{"formula": "Mo(110), with half a layer of O in threefold hollows (2×1)", "case": "surface Mo atom (bonded to H, 2 O and 10 Mo; 1.1 Å below the adsorbate-free surface's top heavy atom) beside reacted SiH2(NEt2)2 (split into C8H21N2Si (on O) and H (on Mo)), coverage 0.55 per nm²", "xc": "r²SCAN on r²SCAN+rVV10 geometries", "remark": "other products may be lower", "Bader charge of Mo (ground state) [e]": 0.61, "Bader charge of Mo (with the core hole, counting its charge) [e]": 0.15}
{"formula": "CCCC(C)O* dissociating to CCCCC* + O* on Al/Cu-terminated η2-CuAl(001) (b < c < a)", "xc": "optB88-vdW//rev-vdW-DF2", "remark": "the same calculation in rev-vdW-DF2 missed its lab check; the surface itself rearranges", "activation barrier from the adsorbed reactant [eV]": 1.16}
{"formula": "clean Pt(111)", "case": "ordered monolayer of the phosphonic acid C12H24F3O3P (R-PO(OH)2 → RPO3H* + ½ H2, R = 12,12,12-trifluorododecyl), grafting density 5 molecules/nm², 1 per simulation cell", "xc": "rev-vdW-DF2", "remark": "this kind of calculation missed its lab check; such tilts were far too large; includes a rearrangement of the surface", "tilt of the tails from the surface normal [degrees]": 31}
{"formula": "ruthenium metal", "sg": "P6_3/mmc, hexagonal", "case": "ordered alloy formed by replacing 1 out of every 16 Ru atoms with Sn, electrically neutral P-6m2 cell of Ru15Sn, tensile test along [0001], fully relaxed apart from the imposed strain", "xc": "r²SCAN", "remark": "run without spin, though a magnetic state lies lower at the highest stress", "strain energy (at 11.2% tensile strain) [meV/atom]": 192.2, "strain energy (at 12.5% tensile strain) [meV/atom]": 225.0, "strain energy (at 15% tensile strain) [meV/atom]": 288.0, "strain energy (at 17.5% tensile strain) [meV/atom]": 348.4}
{"formula": "gaseous SiCl2(AsH3)", "case": "name: (arsine)dichlorosilicon", "xc": "binary-encounter-Bethe (BEB) theory on G0W0 levels//ωB97X-D3(BJ)", "remark": "not checked against measurements", "total electron-impact ionization cross section at 70 eV [Å²]": 16.2, "total electron-impact ionization cross section at 100 eV [Å²]": 15.1, "total electron-impact ionization cross section at 200 eV [Å²]": 11.2, "total electron-impact ionization cross section at 500 eV [Å²]": 6.20, "total electron-impact ionization cross section at 1000 eV [Å²]": 3.67}
{"formula": "the reaction SiHCl3* → SiCl3* + H* on Si-terminated MnP-type RhSi(011) (axes b < a < c) precovered with 12.6 Si per nm²", "case": "1.58 nm² cell", "xc": "optB88-vdW//rev-vdW-DF2", "remark": "the same calculation in rev-vdW-DF2 missed its lab check on clean surfaces' barriers; the search may have missed a lower arrangement of the layer; it binds differently on the clean surface", "energy of the transition state less that on the clean surface, both relative to the gas [eV]": 0.35}
{"formula": "a free-standing (001) film of 6 cation layers cut from α-PbO2-type (Pbcn) GeO2", "case": "indexed on a 4.3 × 5.3 × 4.8 Å cell, 2×1 cell, with 2 H2O taken up on each face per 46 Å² cell", "xc": "r²SCAN on r²SCAN+rVV10 geometries", "remark": "not checked against measurements; sensitive to the arrangement of H", "magnitude of the difference between its faces' vacuum levels [eV]": 0.00}
{"formula": "reaction cyclo[CH(CH3)CH2CH2CH2CH2]* → cyclo[C(CH3)CH2CH2CH2CH2]* + H* on Si-terminated HfSi(210) (axes b < c < a)", "xc": "optB88-vdW//rev-vdW-DF2", "remark": "the same calculation in rev-vdW-DF2 missed its lab check", "activation barrier from the adsorbed reactant [eV]": 1.13, "energy of the transition state relative to the gas-phase reactant [eV]": 0.37}
{"formula": "α-cristobalite SiO2(101) with 4.9 single silanols per nm²", "case": "reaction O-BEt2* + NH3 → O-BEt(NH2)* + C2H6 (co-reactant's ligand exchange; following O-H* + BEt3 → O-BEt2* + C2H6; the grafted B is bonded to one O of the surface), 1.63 nm² cell", "xc": "transition-state theory on rev-vdW-DF2//r²SCAN+rVV10", "remark": "r2SCAN+rVV10 missed its lab check on barriers", "log10 of the rate constant of crossing the barrier in s⁻¹ (from the adsorbed state, 300 °C)": 0.5, "log10 of the rate constant of crossing the barrier in s⁻¹ (from the adsorbed state, 400 °C)": 2.2}
{"formula": "[Ca(C4H5O6)(H2O)7]+ (solvent: water)", "case": "square antiprismatic, singlet, ligand bound by 1 carboxyl O, protonated at alcohol O ×2 and carboxyl O; ligand, in any protonation state: L-tartrate", "xc": "ωB97M-V/SMD//B3LYP-D4 with no outer waters", "Wiberg bond order from Ca to the ligand's carboxyl O": 0.07, "lowest Wiberg bond order from Ca to water": 0.05, "highest Wiberg bond order from Ca to water": 0.06}
{"formula": "a-In-Ga-O (cation ratio In:Ga = 2:1)", "case": "Ga atom (with a share of the trapped electrons; neighbours O at 1.88, 1.94 and 1.95 Å; nearest metal In at 2.73 Å; 1.62 Å from the defect) at an O vacancy holding one H (charge -1; as H on metal; the missing O was bonded to 2 In and 1 Ga; nearest metals Ga at 1.6 Å, In at 1.9 Å, In at 2.4 Å, In at 3.1 Å and Ga at 3.1 Å)", "xc": "r²SCAN", "remark": "such values missed their lab check; a learned potential made the glass; metals trap two of the electrons, and in HSE06 such forms are almost never as stable as charge +1", "quadrupole coupling C_Q of ⁷¹Ga [MHz]": -22.4, "field-gradient asymmetry η": 0.18}
{"formula": "clean Au(111)", "case": "ordered monolayer of the phosphonic acid C11H25O4P (R-PO(OH)2 → RPO3H* + ½ H2, R = 11-hydroxyundecyl), grafting density 4.58 molecules/nm², 1 per simulation cell", "xc": "optB88-vdW on rev-vdW-DF2 geometries", "remark": "this kind of calculation missed its lab check; such changes were mostly too negative; noisy by about 0.05 eV; without the herringbone reconstruction", "change in work function on coating [eV]": -0.87}